## Mg-doped brookite TiO₂ (1 Mg on Ti sites and 1 oxygen vacancy per 16 f.u.), lowest in energy of the arrangements tried, cell shape and volume relaxed
r2SCAN+rVV10 results
remark: this method missed its lab check; these methods wrongly put other TiO2 phases below rutile; the brookite cell's phonons weren't tested
energy relative to rutile: -9.2 meV per formula unit

## brookite TiO2 with 2 Zn for Ti and 2 O vacancies in 8 formula units, lowest arrangement found, stress-free
LDA results
remark: the same calculation in r2SCAN+rVV10 missed its lab check; the rutile cell is probably only metastable; these methods wrongly put other TiO2 phases below rutile; the brookite cell's phonons weren't tested
energy relative to rutile: -88.1 meV per formula unit

## α-PbO2-type TiO2 with 2 N for O and 1 O vacancy in 8 formula units, lowest in energy of the arrangements tried, cell shape and volume relaxed
HSE06 on r2SCAN+rVV10 geometries results
remark: the same calculation in r2SCAN+rVV10 missed its lab check; the α-PbO2-type cell is partly reconstructed; these methods wrongly put other TiO2 phases below rutile; the α-PbO2-type cell's phonons weren't tested
energy relative to rutile: 20.3 meV per formula unit

## anatase TiO₂:Mg,Ta (2 Mg and 4 Ta at Ti sites, 12-formula-unit cell), lowest in energy of the arrangements tried, cell shape and volume relaxed
HSE06 on r2SCAN+rVV10 geometries results
remark: the same calculation in r2SCAN+rVV10 missed its lab check; these methods wrongly put other TiO2 phases below rutile
energy relative to rutile: -69.6 meV per formula unit